Crystal; Case; Functional; Remark; Result
Al(OH)2(H2O)-OSi(OH)3 + HF2⁻ reaction in water (Al–O bond breaking, Al silicate cluster model); 3 additional explicit H₂O, etchant at 1 mol L⁻¹, path starting with binding of the new group at the metal center; PBE0-D3(BJ)/SMD//B3LYP-D4; "this method missed its lab check; in ωB97M-V/SMD it lies below a neighboring minimum, so is no barrier from that side; includes the metal's uptake of water; the metal may hold too few waters; forms with a further bridge, which can be much lower, were left out"; Gibbs energy of the fourth transition state relative to the separated reactants (Al-O breaks, 25 °C) -45.7 kJ/mol
H3PO4-assisted hydrolysis of the Si–N bond in the SiCN cluster model Si(NH2)3-N(CH3)SiH3 in aqueous solution; 3 additional explicit H₂O, etchant at 1 mol L⁻¹, associative reaction path; PBE0-D3(BJ)/SMD//B3LYP-D4; this method missed its lab check; "Gibbs energy of the fourth transition state relative to the separated reactants (Si-O forms, 25 °C) -18.4 kJ/mol; Gibbs energy of the fourth intermediate relative to the separated reactants (adduct, 25 °C) -50.3 kJ/mol; Gibbs energy of the fifth intermediate relative to the separated reactants (adduct, 25 °C) -100.5 kJ/mol; Gibbs energy of the sixth transition state relative to the separated reactants (Si-O breaks, 25 °C) -28.4 kJ/mol; Gibbs energy of the sixth intermediate relative to the separated reactants (adduct, 25 °C) -50.3 kJ/mol; Gibbs energy of the seventh intermediate relative to the separated reactants (adduct, 25 °C) -65.2 kJ/mol"
the aqueous cleavage of the Si-O bond of Si(OH)F2-OSiH3 (a cluster model of SiO2) by water (helped by H3PO4); 3 further explicit waters, etchant at 1 mol/L, associative path; DLPNO-CCSD(T)/CBS//B3LYP-D4 plus ωB97M-V/SMD solvation; this method missed its lab check; "Gibbs energy of the fourth transition state relative to the separated reactants (Si-O breaks, 25 °C) 73.1 kJ/mol; Gibbs energy of the product complex relative to the separated reactants (25 °C) 47.6 kJ/mol"
the aqueous cleavage of the Si-O bond of SiF3-OSiH3 (a cluster model of SiO2) by NH2O⁻; 3 further explicit waters, etchant at 1 mol/L, associative path; LC-ωPBE-D3(BJ)/SMD//B3LYP-D4; this method missed its lab check; "Gibbs energy of the fourth transition state relative to the separated reactants (Si-O forms, 25 °C) -47.6 kJ/mol; Gibbs energy of the fourth intermediate relative to the separated reactants (adduct, 25 °C) -78.7 kJ/mol; Gibbs energy of the fifth transition state relative to the separated reactants (Si-O breaks and H transfer, 25 °C) -30.5 kJ/mol; Gibbs energy of the product complex relative to the separated reactants (25 °C) -65.8 kJ/mol"